First-principles data

Task: estimate the rev-vdW-DF2 result for parallel-stacked bilayer BN (Ab Bc registry) (at -1% biaxial strain, sites lettered from the bottom, anions in capitals) (remark: not checked against measurements).
Answer: out-of-plane potential difference (top minus bottom, in vacuum) 127.1 mV, rigid-layer shear (C) mode frequency 34.3 1/cm, interlayer breathing mode frequency in the rigid-layer approximation 85.8 1/cm and ΔV (electrostatic potential averaged over atomic sites, top layer − bottom layer) 123.3 mV

Q: What does HSE06-D3(BJ) on r2SCAN+rVV10 geometries give for a parallel bilayer of MoSe2 on WSe2 in AbA AbA stacking (sites lettered from the bottom, anions in capitals, strained to a common lattice) (remark: not checked against measurements)?
A: The out-of-plane potential difference (top minus bottom, in vacuum) is -11.7 mV.

Task: estimate the rev-vdW-DF2 result for a parallel bilayer of InSe in AbbA BccB stacking (sites lettered from the bottom, anions in capitals) (remark: not checked against measurements).
Answer: out-of-plane potential difference (top minus bottom, in vacuum) -9.5 mV, rigid-layer shear (C) mode frequency 12.9 1/cm, interlayer breathing mode frequency in the rigid-layer approximation 23.0 1/cm and ΔV (electrostatic potential averaged over atomic sites, top layer − bottom layer) -9.8 mV

Q: What does optB86b-vdW give for an R-type MoSe₂ homobilayer with AbA BcB stacking (at -1% biaxial strain, sites lettered from the bottom, anions in capitals) (remark: not checked against measurements)?
A: The out-of-plane potential difference (top minus bottom, in vacuum) is -48.4 mV, the rigid-layer shear (C) mode frequency is 17.3 1/cm, the interlayer breathing mode frequency in the rigid-layer approximation is 28.9 1/cm, the splitting between the two highest valence bands at K is 53 meV and the ΔV (electrostatic potential averaged over atomic sites, top layer − bottom layer) is -45.6 mV.

Q: What does HSE06-D3(BJ) on r2SCAN+rVV10 geometries give for a bilayer of α-In2Se3-type In2S3 (fourfold side down) in AbBcA CbBaC stacking (sites lettered from the bottom, anions in capitals) (remark: not checked against measurements; a layer's own planes slip at some shifts, so it may keep its form only by symmetry)?
A: The out-of-plane potential difference (top minus bottom, in vacuum) is -3357.2 mV.

Q: What does HSE06-D3(BJ) on r2SCAN+rVV10 geometries give for an antiparallel bilayer of ZrS2 on H-MoTe2 midway between AbA BaC and AbA CbA stacking (sites lettered from the bottom, anions in capitals, strained to a common lattice) (remark: not checked against measurements)?
A: The out-of-plane potential difference (top minus bottom, in vacuum) is -136.0 mV.

Q: What does rev-vdW-DF2 in Quantum ESPRESSO on VASP's geometries give for a parallel bilayer of boron phosphide on MoS2 in AbA Bc stacking (sites lettered from the bottom, anions in capitals, strained to a common lattice) (remark: not checked against measurements)?
A: The out-of-plane potential difference (top minus bottom, in vacuum) is 246.6 mV.

Task: estimate the rev-vdW-DF2 result for an AbC AcB-stacked antiparallel heterobilayer of SnSe₂ on HfSe₂ (sites lettered from the bottom, anions in capitals, strained to a common lattice) (remark: not checked against measurements).
Answer: out-of-plane potential difference (top minus bottom, in vacuum) 28.9 mV, rigid-layer shear (C) mode frequency 14.2 1/cm and interlayer breathing mode frequency in the rigid-layer approximation 27.5 1/cm

Task: estimate the HSE06-D3(BJ) on r2SCAN+rVV10 geometries result for the AbBcA BaCcB structure of bilayer α-In₂Se₃ with octahedral sides in and tetrahedral sides out (at +1% biaxial strain, sites lettered from the bottom, anions in capitals) (remark: not checked against measurements).
Answer: out-of-plane potential difference (top minus bottom, in vacuum) 12.1 mV

Task: estimate the rev-vdW-DF2 result for a parallel bilayer of CdI2-type ZnCl2 on H-MoTe2 midway between AbA BcA and AbA CaB stacking (sites lettered from the bottom, anions in capitals, strained to a common lattice) (remark: not checked against measurements).
Answer: out-of-plane potential difference (top minus bottom, in vacuum) 115.1 mV

Task: estimate the HSE06-D3(BJ) on r2SCAN+rVV10 geometries result for a bilayer of PtSSe (S-Pt-Se from the bottom) on H-MoTe2 in AbA CbA stacking (sites lettered from the bottom, anions in capitals, strained to a common lattice) (remark: not checked against measurements).
Answer: out-of-plane potential difference (top minus bottom, in vacuum) 472.3 mV

Q: What does optB86b-vdW give for a bilayer of WSSe (S-W-Se from the bottom) on MoSSe (Se-Mo-S from the bottom) midway between AbA BaB and AbA CbC stacking (sites lettered from the bottom, anions in capitals, strained to a common lattice) (remark: not checked against measurements)?
A: The out-of-plane potential difference (top minus bottom, in vacuum) is 12.3 mV.

Q: What does HSE06-D3(BJ) on r2SCAN+rVV10 geometries give for a 4-layer WS₂ slab with an AbA-CaC-AcA-CbC stacking sequence (sites lettered from the bottom, anions in capitals) (remark: not checked against measurements)?
A: The out-of-plane potential difference (top minus bottom, in vacuum) is 0.0 mV and the vertical 2D polarization (up is positive) is 0.000 pC/m.

Task: estimate the HSE06-D3(BJ) on r2SCAN+rVV10 geometries result for a 5-layer stack of WSe2 in AbA CaC AbA CaC AcA stacking (sites lettered from the bottom, anions in capitals) (remark: not checked against measurements).
Answer: out-of-plane potential difference (top minus bottom, in vacuum) 45.0 mV and vertical 2D polarization (up is positive) 0.398 pC/m

Q: What does rev-vdW-DF2 give for an antiparallel PtS₂/H-MoTe₂ heterobilayer with AbA AcB stacking (PtS₂ on top) (sites lettered from the bottom, anions in capitals, strained to a common lattice) (remark: not checked against measurements)?
A: The out-of-plane potential difference (top minus bottom, in vacuum) is -172.7 mV.

Q: What does HSE06-D3(BJ) on r2SCAN+rVV10 geometries give for a parallel bilayer of H-WTe2 on H-MoTe2 in AbA CaC stacking (sites lettered from the bottom, anions in capitals, strained to a common lattice) (remark: not checked against measurements)?
A: The out-of-plane potential difference (top minus bottom, in vacuum) is 79.9 mV.